Q: What does hybrid DFT (HSE06) give for a neutral Te vacancy (site 7 of 7) in Cd8SeTe7 (space group R3m) (48-atom cell)?
A: The computed widest gap near the Fermi level is 1.248 eV and the computed gap between filled and empty levels is 1.248 eV.